LAK predicts that a sheet of ZrSe2 (remark: without LO-TO splitting) has a top zone-centre optical mode of 257 1/cm.